Calculated properties

intermetallic Mg3Y2Lu (space group P4/mmm) was studied in PBEsol (remark: without LO-TO splitting), where its highest zone-center phonon frequency equals 228 cm-1. GeNi2Ru2Si3Sr2 (space group C2) was studied in HSE12s+SOC, where its volume equals 17.5 Å³/atom. Within PBEsol, Cs2AuCuSe2 (cesium gold copper selenide) (space group C2/m) is found to have a shear modulus (Hill average) of 6.02 GPa, a Young's modulus (Hill average) of 16.01 GPa, a Poisson's ratio (Hill average) of 0.329, a longitudinal speed of sound in a polycrystal of 2.146 km/s and a transverse speed of sound in a polycrystal of 1.082 km/s. Within r²SCAN, GeLu2MoO8 (space group I-4) is found to have a formation energy of -2.88 eV/atom.